cubic CuVO3 in No. 204 by a learned potential, on a structure that the potential relaxed and DFT didn't -> volume after relaxation with a machine-learning interatomic potential instead of DFT 9.34 A^3/atom, MLIP formation energy (MLIP-relaxed structure, no DFT relaxation) -1.776 eV/atom, MLIP energy above competing phases (MLIP-relaxed structure, no DFT relaxation) 39 meV/atom
RbSiF5 in P4/mmm by r2SCAN+rVV10 -> enthalpy of formation -3.4 eV/atom
tetragonal Pb2Cl3F in No. 132 by hybrid DFT (HSE06) -> calculated direct band gap 4.17 eV, mass per unit volume 5.75 g/cm^3, signed distance to the hull of all other phases (positive above) 96 meV/atom
orthorhombic CsCaBi in No. 63 by hybrid DFT (HSE06) -> calculated bandgap 1.7 eV
hexagonal CsRbPt in No. 194 by DFT (PBE) -> enthalpy of formation 0.0 eV/atom
Ba4ThSb2Se3 in R3m by r2SCAN+rVV10 -> V/N 37 A^3/atom
monoclinic Tl3FeF6 in No. 14 by r2SCAN+rVV10 -> net magnetic moment μ 0.0 Bohr magnetons per atom
monoclinic Rb2TiVF6 in No. 12 by hybrid DFT (HSE06) -> net magnetic moment μ 0.1 Bohr magnetons per atom